Calculated properties

Task: estimate the PBEsol result for Co6 Pd1 (space group P-3m1) ((0001) plane strained biaxially by -0.75%) (remark: doubtful).
Answer: total magnetic moment per atom 1.41 μB/atom